DFT results

## Mn₂Pd₉As (P4/mmm, No. 123)
DFT-r2SCAN results
arsenic 4p occupation number per atom: 3.2
mean energy of the filled arsenic 4p states measured from the Fermi level: -4.93 eV

## Ti2VMo3 (Cmmm)
DFT-r2SCAN results
imaginary part of the interband dielectric function at 3 eV: 21
imaginary part of the interband dielectric function at 5 eV: 14

## Nb₂Cr₂C₃ (C2/m, No. 12)
DFT-r2SCAN results
mean Nb Bader volume: 12.9 Å³
mean Cr Bader volume: 9.9 Å³
mean C Bader volume: 10.8 Å³

## Y2ZrRu3 (Cmmm)
DFT-r2SCAN results
mean Y Bader volume: 14.1 Å³
mean Zr Bader volume: 13.6 Å³
mean Ru Bader volume: 23.5 Å³

## HfZr₂NiIr₂Ga₃ (Amm2, No. 38)
DFT-r2SCAN results
ε1 at 633 nm: 6.6
imaginary relative permittivity (2nk) at 633 nm: 24

## AgMoSbO₆ (P3̄1c, No. 163)
DFT-r2SCAN results
E(VB) − E(VB−1): 0.18 eV

## CaLaMn₂O₆ (Pmn2₁, No. 31)
r²SCAN+U results
oxygen 2p occupation number per atom: 5.0
mean energy of the filled oxygen 2p states measured from the Fermi level: -3.62 eV

## SbS₂₄I₃ (R3m, No. 160)
DFT-r2SCAN results
r2SCAN-calculated gap in the absence of spin-orbit effects: 2.49 eV
expt.: band gap 2.52 eV

## C₆H₈N₂O₃ (P1̄, No. 2)
r²SCAN+rVV10 results
energy above hull (E_hull): 221 meV per atom
cohesive energy: 4.75 eV/atom
density: 1.52 g/cm3

## PdPt₄Sb (P1̄, No. 2)
DFT-r2SCAN results
average Bader charge of Pd: 0.06 e
average Bader charge of Pt: -0.27 e
average Bader charge of Sb: 1.01 e

## Tl₃CeU₂Se₆ (C2/m, No. 12)
r²SCAN+rVV10 results
mean Tl Bader volume: 31.5 Å³
mean Ce Bader volume: 21.6 Å³
mean U Bader volume: 22.7 Å³
mean Se Bader volume: 34.0 Å³

## Sr₂Ni₃CuGe₄ (P4̄m2, No. 115)
DFT-r2SCAN results
reflectance at 450 nm: 37 %
reflectance at 550 nm: 52 %
reflectance at 633 nm: 62 %
reflectance at 650 nm: 63 %

## La₃InGe (Fmmm, No. 69)
DFT-r2SCAN results
volume scaling exponent of the magnetic moment: 5.10
inverse volume compressibility: 46.7 GPa

## SbAsSe₃ (Pnma, No. 62)
DFT-HSE06 results
calculated lowest direct bandgap: 0.98 eV
calculated energy gap including spin-orbit interaction: 0.89 eV
calculated SOC-corrected minimum direct gap: 0.94 eV

## CsCu₄Cl₇ (Pmn2₁, No. 31)
r²SCAN+U+rVV10 results
minimum copper–chlorine bond distance d_min: 2.21 Å
minimum cesium–chlorine bond distance d_min: 3.50 Å

## Hf3Ni4Ge2Si2 (Immm)
DFT-r2SCAN results
minimum nickel–silicon bond distance d_min: 2.34 Å
minimum nickel–germanium bond distance d_min: 2.39 Å
minimum hafnium–silicon bond distance d_min: 2.71 Å
minimum hafnium–nickel bond distance d_min: 2.73 Å